Crystal & Symmetry & Case & Theory & Remark & Result \\
\hline
CuSbSeTe & R$\bar{3}$m, No. 166 & - & LDA (VWN) & - & calculated band gap 0.21 eV \\
GaVF$_3$ & Pm$\bar{3}$m, No. 221 & -1% (001) biaxial strain & r2SCAN+rVV10 & - & calculated band gap 0.23 eV \\
GeAl$_2$S$_4$ & C2/m, No. 12 & - & DFT (PBEsol) & doubtful: the gap is so narrow that the bands may be inverted & hole mass (harmonic mean over directions) 0.235 m_e \\
In$_2$BSbAs$_2$ & Imm2, No. 44 & +1% strain along [100], no Poisson relaxation & mBEEF & - & density of states within about 0.2 eV of the Fermi level 0.091 states/eV per atom \\
Al$_5$Pt$_3$ & Cmmm, No. 65 & - & SevenNet-l3i5 (machine-learned potential) & - & formation energy -0.83 eV/atom \\
Ru$_2$SrBaO$_6$ & Imm2, No. 44 & uniaxially strained by +0.75% along [001] & MS-PBEl & - & net magnetic moment 0.40 μB/atom \\
quaternary Heusler CoFeCrGe & F$\bar{4}$3m, No. 216 & -0.8% (001) biaxial strain & r2SCAN+rVV10 & - & mean in-plane stress, positive in tension -1.109 GPa \\
V$_2$SnS$_5$Te & P3m1, No. 156 & - & rev-vdW-DF2 & - & density of states within about 0.2 eV of the Fermi level 0.488 states/eV per atom; spin polarisation near the Fermi level -53.35 %; largest spin moment on one atom 0.704 μB \\
cadmium pyroniobate (Cd$_2$Nb$_2$O$_7$) & C2/m, No. 12 & - & DD-PBE0 & - & calculated band gap 5.53 eV \\
Na$_6$PO$_5$Br & F$\bar{4}$3m, No. 216 & - & r2SCAN meta-GGA & - & calculated band gap 3.02 eV \\
C2H5N3O3 & Cc & - & GW (G0W0 from PBEsol) & - & calculated band gap 5.96 eV \\
C$_8$H$_5$ClN$_4$ & P$\bar{1}$, No. 2 & - & HISS & - & calculated band gap 4.14 eV \\
Ag$_2$Au$_4$Ca & I4/mmm, No. 139 & - & r2SCAN meta-GGA & - & volume 19.6 Å³/atom \\
AlPt$_8$ & I4/mmm, No. 139 & uniaxially strained by -3% along [001] & r2SCAN meta-GGA & - & lattice constant a 8.434 Å; lattice constant c 3.797 Å; density 19.52 g/cm³; mean distance to the nearest neighbour 2.718 Å; shortest distance from Pt to its first shell of neighbours 2.705 Å; longest distance from Pt to its first shell of neighbours 2.865 Å \\
SnCu$_8$ & I4/mmm, No. 139 & - & DFT (PBEsol) & - & elastic constant C33 186.4 GPa; elastic constant C44 71.88 GPa; Poisson's ratio (Hill average) 0.361; longitudinal speed of sound in a polycrystal 4.765 km/s; transverse speed of sound in a polycrystal 2.225 km/s; elastic Debye temperature 322.0 K \\
ZnHgMgS$_3$ & P3m1, No. 156 & - & PET-MAD-S 1.6+D3(BJ) (machine-learned potential) & without LO-TO splitting & highest zone-center phonon frequency 412 cm-1 \\
Mn$_2$CaCs$_2$Te$_4$ & C2/m, No. 12 & +0.8% (010) biaxial strain & HSE06 hybrid DFT & - & net magnetic moment 0.00 μB/atom \\
Au$_3$Cu$_2$La$_2$ & C2/m, No. 12 & - & DFT (PBEsol) & - & density of states within about 0.2 eV of the Fermi level 0.599 states/eV per atom \\
Zr$_6$NbSc & P$\bar{6}$m2, No. 187 & - & PET-OMat-S (machine-learned potential) & - & lowest optical phonon at the zone centre (negative if imaginary) 62.89 cm⁻¹ \\
Eu2H3F & P-3m1 & - & DFT (PBEsol) & - & volume 12.2 Å³/atom \\
CdAg$_2$Br$_2$I$_2$ & P1, No. 1 & - & PET-OMat-S (machine-learned potential) & - & lowest optical phonon at the zone centre (negative if imaginary) 27.93 cm⁻¹ \\
Ag$_2$CaS$_4$ & I4$_1$/a, No. 88 & - & r2SCAN meta-GGA & - & formation energy -0.61 eV/atom \\
cubic strontium stannate & Pm$\bar{3}$m, No. 221 & - & BLYP+D3(BJ) & - & mean electron effective mass 0.14 m_e \\
B$_3$P$_2$As & P3m1, No. 156 & - & HSE12 & - & calculated smallest direct gap 3.805 eV; hole mass (harmonic mean over directions) 0.258 m_e \\